Simulation summary

HfO₂ (polar orthorhombic, Pca2_1) with Zr on 75% of cation sites, dopants filling adjacent cation planes in turn, the planes perpendicular to the orthorhombic c axis of the polar phase (fully relaxed (zero stress), Zr₂₄Hf₈O₆₄ supercell, single ferroelectric domain, Voigt axes 1 ∥ long lattice vector and 3 ∥ P counted from fluorite) was studied in HSE06 hybrid DFT (remark: not checked against measurements), where its piezo coefficient d33 equals -1.7 pm/V, its piezo coefficient d31 equals -4.1 pm/V, its piezo coefficient d32 equals -2.2 pm/V, its piezo coefficient d15 equals -3.7 pm/V, its piezo coefficient d24 equals 6.7 pm/V and its effective thin-film piezoelectric constant d33,f, clamped in plane, along c equals -3.43 pm/V.
Within r2SCAN ΔSCF, an O atom (neighbours Zn at 2.05 Å (which has 4 O), In at 2.11 Å (4 O), Zn at 2.14 Å (5 O), Zn at 2.14 Å (5 O); 2.36 Å from the defect) at an O vacancy holding one H (charge -1; as H on metal; the missing O was bonded to 3 In and 1 Zn; nearest metals In at 1.7 Å, In at 2.3 Å, In at 2.5 Å, In at 2.5 Å and Zn at 3.5 Å) in amorphous In-Zn oxide (In:Zn = 1:1) (remark: not checked against measurements; a learned potential made the glass; it may ionize in a larger cell; metals trap two of the electrons, and in HSE06 such forms are almost never as stable as charge +1; without the cell's charged background, about 0.2 eV higher per unit of positive charge) is found to have an EB(O 1s) − ⟨EB(O 1s, defect-free film)⟩ of -1.43 eV.
Within HSE06 hybrid DFT, B on Ge's site in alpha-quartz GeO2 in P3121 (charge +1, spin 1, about C1 symmetry, nucleus: B with 4 O at 1.38 to 1.56 Å, part of the defect, 1.56 Å from the atom with the most spin) (remark: a lower, rearranged state exists; in a test radical the isotropic part was over 25% off the all-electron value) is found to have an a_iso(¹¹B) of -18.7 MHz and an A_dip(¹¹B) (A∥ = A_iso + 2A_dip) of 0.85 MHz.
Y,Ce-codoped polar orthorhombic (Pca2_1) Hf₀.₅Zr₀.₅O₂ with Y on 6.25% and Ce on 3.12% of the cation sites and compensating vacancies on 1.56% of the O sites (zero pressure, one Zr₁₅Hf₁₄Y₂CeO₆₃ SQS) was studied in DFT-LDA (remark: not checked against measurements), where its direction-averaged optical permittivity equals 5.34.
Cu_N in Nb₂N in P3̄1m (energetically preferred inequivalent site, rich-limit μ set by the bulk elements or by vacancies forming spontaneously, secondary compounds excluded) was studied in PBEsol on r2SCAN geometries (remark: not checked against measurements), where its E_sol(Cu), Nb-rich, μ_Cu = E_bulk(Cu) equals 3.16 eV and its E_sol(Cu), N-rich, μ_Cu = E_bulk(Cu) equals 6.38 eV.
Within RPBE-D3//r2SCAN+rVV10, HCl on the (111) face of fluorinated bixbyite In₂O₃ with 10.1 F/nm² (non-dissociative adsorption, θ = 0.56 nm⁻²) (remark: not checked against measurements; one of several forms of this termination; at best metastable, as a reacted form is lower in r2SCAN+rVV10) is found to have an E_ads (negative for stable adsorption) of -0.32 eV.
the ligand-exchange pathway from TiI₄ + BCl₃ to TiClI₃ + BCl₂I in the gas phase was studied in PBE0-D3(BJ)//ωB97X-D3(BJ) (remark: not checked against measurements), where its enthalpy of the singlet transition state for step 1 of 2 relative to the separated reactants at 298 K equals 29.1 kJ/mol.
An In atom (neighbours O at 2.05, 2.09, 2.13 and 2.26 Å; nearest metal Ga at 3.19 Å; 2.76 Å from the defect) at an O vacancy (charge +2; the missing O was bonded to 1 In and 2 Ga; nearest metals Ga at 2.4 Å, Zn at 2.7 Å, Ga at 2.7 Å, In at 2.8 Å and Zn at 2.8 Å) in melt-quenched amorphous InGaZnO₄ (quench rate 3 K/ps) was studied in HSE06 ΔSCF on r2SCAN geometries (remark: not checked against measurements; a learned potential made the glass; without the cell's charged background, about 0.2 eV higher per unit of positive charge), where its EB(In 3d) − ⟨EB(In 3d, defect-free film)⟩ equals 1.03 eV.